First-principles data

hexagonal GdInO3 (300 K) was studied in r2SCAN meta-GGA, where its median MFP of heat-carrying phonons equals 150 nm, its median vg of heat-carrying phonons equals 2.8 km s⁻¹ and its median phonon lifetime (heat-carrying modes) equals 34 ps.
Rh2(SO4)3 (R-3, no. 148) was studied in r2SCAN + spin-orbit coupling (remark: The holes are so heavy that they may hop rather than move in bands, which the calculation assumes), where its Sa (undoped, 900 K) equals -409 μV/K and its intrinsic Seebeck coefficient along the c axis at 900 K equals -712 μV/K.
Mobile electrons in orthorhombic AgInS2 was studied in HSE06 + spin-orbit coupling, where its 300 K Seebeck coefficient when doped to 1e+18 carriers per cubic centimeter equals -267 μV/K, its 300 K Seebeck coefficient when doped to 1e+19 carriers per cubic centimeter equals -103 μV/K and its 300 K Seebeck coefficient when doped to 1e+20 carriers per cubic centimeter equals -28 μV/K.
Within r2SCAN+U and HSE06, Ca2NbVO6 (P-1, no. 2) is found to have an optical dielectric constant of 4.82, an ionic dielectric constant of 29.1, an optical refractive index of 2.20, a birefringence Δn of 0.040, a normal-incidence reflectance below the band gap of 0.140 and an optical polarizability of 15.7 Å³ per formula unit.